DFT results

Crystal & Case & Theory & Remark & Isotropic component of the aluminum-27 hyperfine interaction [MHz] & ²⁷Al anisotropic hyperfine constant b (A∥ = a + 2b) [MHz] \\
\hline
AlN (aluminum nitride) & Hf$_\text{Al}$-Hf$_\text{Al}$ associate, charge +1, spin 1/2, about Cs symmetry, nucleus: Al with 4 N at 1.88 to 1.89 Å, 3.19 Å from the atom with the most spin, mean of 2 alike & DD-PBE0 on HSE06 geometries & the isotropic part lacks core polarization & 14.1 & 0.82 \\
alpha-aluminum oxide & Zr$_\text{Al}$-N$_\text{O}$ associate, charge +1, spin 1/2, about C1 symmetry, nucleus: Al with 5 O at 1.81 to 2.03 Å and 1 N at 1.93 Å, 1.93 Å from the atom with the most spin & PBEsol on HSE06 geometries & the isotropic part lacks core polarization & -20.7 & 1.15 \\